First-principles data

We ran HSE on the C-Li pair (C_N–Li_Al) in AlN (most stable configuration of each charge state) (remark: not checked against measurements) and found that its relaxation volume (charge -2, Fermi level at the valence band top) is 7.7 Å³, its relaxation volume (charge -2, Fermi level at the conduction band bottom) is -6.2 Å³, its slope of the formation energy with tensile biaxial strain in the (001) plane (charge -2, Fermi level at the valence band top) is -440 meV/% and its slope of the formation energy with tensile strain under uniaxial stress along [100] (charge -2, Fermi level at the valence band top) is -156 meV/%.
When the C-H pair (C_O–H_i) in monoclinic HfO2 (most stable configuration of each charge state) is calculated with HSE (remark: not checked against measurements), the relaxation volume (charge +3, Fermi level at the valence band top) is 6.0 Å³, the relaxation volume (charge +3, Fermi level at the conduction band bottom) is 6.2 Å³, the slope of the formation energy with tensile biaxial strain in the (001) plane (charge +3, Fermi level at the valence band top) is -35 meV/% and the slope of the formation energy with tensile strain under uniaxial stress along [100] (charge +3, Fermi level at the valence band top) is 64 meV/%.
When a vanadium dopant on a La site in hexagonal La2O3 (space group P-3m1) (most stable configuration of each charge state) is calculated with r²SCAN (remark: not checked against measurements), the relaxation volume (charge +1, Fermi level at the valence band top) is -1.1 Å³ and the relaxation volume (charge +1, Fermi level at the conduction band bottom) is -0.9 Å³.
When O in an interstitial position (O_i) in Ru (in the energetically most favorable arrangement on its migration route) is calculated with r²SCAN (remark: the same calculation in PBEsol missed its lab check), the relaxation volume is 11.1 Å³.